HSE run on an O vacancy near the interface of amorphous SiO2 on amorphous InGaZnO4 (model 2), 0.5 Å into the amorphous InGaZnO4 from interface 2 (remark: one site in one model; one charge is only metastable; the defect moves or rebonds away from this site; a lower structure may be missing; this method missed its lab check) finished: transition level above valence band of amorphous InGaZnO4 (+2/+1) = 4.51 eV
HSE run on O vacancy next to 2 substitutional N on 2 neighboring O sites, near the interface of amorphous Al2O3 on amorphous InGaZnO4, 5.1 Å into the amorphous Al2O3 from interface 1 (remark: one site in one model; a metastable level; the glass itself may hold the carrier; the defect moves or rebonds away from this site; includes a wider rearrangement of the stack; this method missed its lab check) finished: transition level above valence band of amorphous InGaZnO4 (+2/+1) = 2.46 eV, transition level above valence band of amorphous InGaZnO4 (+1/0) = 1.93 eV
r²SCAN run on H-decorated O vacancy near the interface of amorphous HfO2 on amorphous InGaZnO4, 2.4 Å into the amorphous InGaZnO4 from interface 1 (remark: one site in one model; one charge is only metastable; the glass itself may hold the carrier; the passivant doesn't stay bonded at the defect; includes a wider rearrangement of the stack; its depth differs with its charge; the same calculation in HSE06 missed its lab check) finished: transition level above valence band of amorphous InGaZnO4 (+3/+1) = 2.36 eV